First-principles data

Q: What does r2SCAN+SOC give for BaSr2Ga3 (P-1)?
A: The mixing energy relative to BaGa and SrGa in the R-3m structure is 2.675 meV atom⁻¹.

Task: estimate the HSE06 result for BaSr5Ga6 (Cm, no. 8) (remark: doubtful: it includes the strain energy of another functional's geometry).
Answer: mixing energy relative to BaGa and SrGa in the R-3m structure 1.073 meV atom⁻¹